Computed values

a-In-Zn-O (cation ratio In:Zn = 5:1), O atom (bonded to 3 In; 3.39 Å from the defect) at interstitial H (charge -1; as a hydroxyl; nearest metals Zn at 2.5 Å, In at 2.6 Å, In at 2.6 Å, In at 2.7 Å and In at 3.1 Å) by HSE06 on r2SCAN geometries (remark: such values missed their lab check; a learned potential made the glass; it may ionize in a larger cell; metals trap two of the electrons, and in HSE06 such forms are almost never as stable as charge +1; includes a lasting rearrangement of the glass) -> ¹⁷O quadrupolar coupling constant C_Q 4.62 MHz
a-Ga-Zn-O (cation ratio Ga:Zn = 1:1), O atom (bonded to 2 Ga and 2 Zn at 1.89 to 2.28 Å) (the higher in coupling of 2 such), defect-free, melt-quenched sample 4 by HSE06 on r2SCAN geometries (remark: such values missed their lab check; a learned potential made the glass) -> ¹⁷O quadrupolar coupling constant C_Q 4.18 MHz
amorphous Ga-Zn oxide (Ga:Zn = 1:5), O atom (bonded to 1 Ga and 3 Zn; 3.46 Å from the defect) at an O vacancy with one H 2.3 Å away (charge -1; as H on metal; the missing O was bonded to 2 Ga and 1 Zn; the metals nearest to the vacant site are Ga at 1.6 Å, Ga at 1.8 Å, Zn at 2.5 Å, Zn at 2.9 Å and Zn at 3.3 Å) by HSE06 on r2SCAN geometries (remark: such values missed their lab check; a learned potential made the glass; metals trap two of the electrons, and in HSE06 such forms are almost never as stable as charge +1; the sign means little, as η is near 1) -> ¹⁷O quadrupolar coupling constant C_Q 2.65 MHz
a-InGaZnO (In:Ga:Zn = 5:1:3), O atom (bonded to 3 In and 1 Zn; 3.81 Å from the defect) at two interstitial H from a split H2 (charge 0; as one H on metal and a hydroxyl; the metals nearest to either H are Zn at 1.7 Å, Zn at 2.0 Å, In at 2.5 Å, In at 2.6 Å and In at 2.6 Å) by LAK on r2SCAN geometries (remark: such values missed their lab check; a learned potential made the glass) -> ¹⁷O quadrupolar coupling constant C_Q -2.23 MHz
a-InGaZnO (In:Ga:Zn = 10:1:1), O atom (bonded to 4 In; 2.81 Å from the defect) at an O vacancy (charge 0; the missing O was bonded to 4 In; nearest metals In at 1.4 Å, In at 2.1 Å, In at 2.2 Å, In at 2.5 Å and In at 3.8 Å) by HSE06 on r2SCAN geometries (remark: such values missed their lab check; a learned potential made the glass; it may ionize in a larger cell) -> ¹⁷O quadrupolar coupling constant C_Q 2.07 MHz
amorphous In-Ga-Zn oxide (In:Ga:Zn = 1:4:1), O atom (bonded to 1 In, 1 Ga and 1 Zn; 2.89 Å from the defect) at an O vacancy (charge 0; the missing O was bonded to 2 Ga and 1 Zn; nearest metals Zn at 1.3 Å, Ga at 1.5 Å, Ga at 2.9 Å, Ga at 3.2 Å and Ga at 3.3 Å) by HSE06 on r2SCAN geometries (remark: such values missed their lab check; a learned potential made the glass) -> ¹⁷O quadrupolar coupling constant C_Q 5.18 MHz
a-In-Ga-O (cation ratio In:Ga = 2:1), O atom (bonded to 2 In and 1 Ga; 2.70 Å from the defect) at interstitial H (charge -1; as H on metal; nearest metals Ga at 1.6 Å, In at 2.3 Å, In at 2.9 Å, In at 3.5 Å and In at 3.6 Å) by r2SCAN (remark: such values missed their lab check; a learned potential made the glass; usually not the lowest form at this charge; includes a lasting rearrangement of the glass) -> ¹⁷O quadrupolar coupling constant C_Q 5.70 MHz, quadrupole asymmetry parameter η 0.37
a-Ga-Zn-O (cation ratio Ga:Zn = 1:2), O atom (bonded to 2 Ga and 1 Zn; 3.84 Å from the defect) at interstitial H (charge -1; as a hydroxyl; nearest metals Ga at 2.3 Å, Zn at 2.4 Å, Zn at 2.6 Å, Zn at 2.7 Å and Zn at 3.0 Å) by LAK on r2SCAN geometries (remark: such values missed their lab check; a learned potential made the glass; metals trap two of the electrons, and in HSE06 such forms are almost never as stable as charge +1; includes a lasting rearrangement of the glass) -> ¹⁷O quadrupolar coupling constant C_Q 4.37 MHz
a-InGaZnO (In:Ga:Zn = 3:2:1), O atom (bonded to 1 In and 2 Ga at 1.87 to 2.21 Å), defect-free, melt-quenched sample 7 by r2SCAN (remark: such values missed their lab check; a learned potential made the glass) -> ¹⁷O quadrupolar coupling constant C_Q 5.68 MHz, quadrupole asymmetry parameter η 0.69
low-density a-InGaZnO4 model with ρ = 4.75 g·cm⁻³, O atom (bonded to 2 In and 1 Zn; 3.63 Å from the defect) at interstitial H (charge +1; as a hydroxyl; nearest metals Ga at 2.4 Å, Zn at 2.6 Å, In at 2.7 Å, Ga at 3.2 Å and Zn at 3.3 Å) by r2SCAN (remark: such values missed their lab check; a learned potential made the glass; includes a lasting rearrangement of the glass) -> ¹⁷O quadrupolar coupling constant C_Q 2.80 MHz, quadrupole asymmetry parameter η 0.59
a-In-Ga-O (cation ratio In:Ga = 1:5), O atom (bonded to 1 In and 2 Ga at 1.82 to 2.13 Å) (the 3rd highest in coupling of 3 such), defect-free, melt-quenched sample 8 by r2SCAN (remark: such values missed their lab check; a learned potential made the glass) -> ¹⁷O quadrupolar coupling constant C_Q -5.11 MHz, quadrupole asymmetry parameter η 0.86
Ga2O3 in the amorphous state, O atom (bonded to 3 Ga; 3.58 Å from the defect) at an O vacancy (charge +2; the missing O was bonded to 3 Ga; nearest metals Ga at 2.2 Å, Ga at 2.5 Å, Ga at 2.5 Å, Ga at 3.0 Å and Ga at 3.6 Å) by LAK on r2SCAN geometries (remark: such values missed their lab check; a learned potential made the glass) -> ¹⁷O quadrupolar coupling constant C_Q 4.14 MHz
a-Ga-Zn-O (cation ratio Ga:Zn = 2:1), O atom (bonded to 2 Ga and 2 Zn at 1.88 to 2.14 Å), defect-free, melt-quenched sample 6 by r2SCAN (remark: such values missed their lab check; a learned potential made the glass) -> ¹⁷O quadrupolar coupling constant C_Q -4.02 MHz, quadrupole asymmetry parameter η 0.62
a-InGaZnO (In:Ga:Zn = 2:1:2), O atom (bonded to 1 Ga and 3 Zn; 2.43 Å from the defect) at an O vacancy holding one H (charge -1; as H on metal; the missing O was bonded to 2 In and 2 Zn; nearest metals In at 2.0 Å, Zn at 2.0 Å, In at 2.1 Å, Zn at 2.3 Å and Ga at 3.4 Å) by LAK on r2SCAN geometries (remark: such values missed their lab check; a learned potential made the glass; it may ionize in a larger cell; metals trap two of the electrons, and in HSE06 such forms are almost never as stable as charge +1; the sign means little, as η is near 1) -> ¹⁷O quadrupolar coupling constant C_Q -2.24 MHz
a-In-Ga-O (cation ratio In:Ga = 3:1), O atom (bonded to 3 In and 1 Ga; 3.62 Å from the defect) at interstitial H (charge -1; as H on metal; nearest metals In at 1.7 Å, In at 2.1 Å, In at 2.9 Å, Ga at 3.0 Å and In at 3.6 Å) by r2SCAN (remark: such values missed their lab check; a learned potential made the glass; usually not the lowest form at this charge; includes a lasting rearrangement of the glass) -> ¹⁷O quadrupolar coupling constant C_Q 2.72 MHz, quadrupole asymmetry parameter η 0.64
amorphous In-Ga-Zn oxide (In:Ga:Zn = 3:1:1), O atom (neighbours Zn at 1.89 Å (which has 4 O), Zn at 1.94 Å (3 O), In at 2.05 Å (4 O); 2.42 Å from the defect) at an O vacancy holding one H (charge +1; as H on metal; the missing O was bonded to 2 In and 2 Zn; nearest metals Zn at 1.9 Å, Zn at 1.9 Å, In at 2.1 Å, In at 2.5 Å and Zn at 3.7 Å) by r2SCAN (remark: such values missed their lab check; a learned potential made the glass) -> ¹⁷O quadrupolar coupling constant C_Q 5.35 MHz, quadrupole asymmetry parameter η 0.67